| Crystal | System | Functional | Remark | log10(r_net / s⁻¹) per site at 250 °C, competing reactions neglected | log10(r_net / s⁻¹) per site at 400 °C, competing reactions neglected | log10(r_net / s⁻¹) per site at 550 °C, competing reactions neglected |
|---|---|---|---|---|---|---|
| amorphous SiO2 with 4.1 OH per nm² | reaction O-H* + MoF6 → O-MoF5* + HF at a full inhibitor layer of trimethoxy(propyl)silane (bound by Si(nPr)(OMe)3 + H* → SiC5H13O2* + CH4O; 2.8 per nm²), less one molecule per cell,, 1.45 nm² cell, gas at 10 Pa | transition-state theory on HSE06-D3(BJ)//r²SCAN+rVV10 | not checked against measurements; one patch of a glass that a learned potential made; the slab has a lower form; with estimated vibrations | -6.2 | -4.9 | -4.1 |